Compound & Case & Method & Remark & Log10 of the rate of crossing the barrier in s⁻¹ (from the gas at 1 Torr, per free site, 25 °C) & Log10 of the rate of crossing the barrier in s⁻¹ (from the gas at 1 Torr, per free site, 250 °C) & Log10 of the rate of crossing the barrier in s⁻¹ (from the gas at 1 Torr, per free site, 600 °C) & Log10 of the rate constant of crossing the barrier in s⁻¹ (from the adsorbed state, 25 °C) & Log10 of the rate constant of crossing the barrier in s⁻¹ (from the adsorbed state, 250 °C) & Log10 of the rate constant of crossing the barrier in s⁻¹ (from the adsorbed state, 600 °C) \\
\hline
amorphous SiO$_2$ film surface carrying 4.1 fluorine atoms per nm² & etch step (*O)SiF3 + CF3(g) → *O• + SiF3(CF3)(g) (CF3• breaking the last Si-O back bond, from the Si side; once the site has reacted with 2 HF), Si site, starting bonds (Å): F 1.56, F 1.57, F 1.57, O 1.60, cell 1.45 nm² & transition-state theory on r²SCAN+rVV10 & this method missed its lab check on barriers; a lower path may exist; one patch of a glass that a learned potential made; one site of one small amorphous model; semilocal DFT tends to lower or remove radicals' barriers; the products lie above the transition state; the surface is metastable, as it has a lower form & -48.3 & -27.5 & -16.2 & -41.7 & -19.4 & -7.5 \\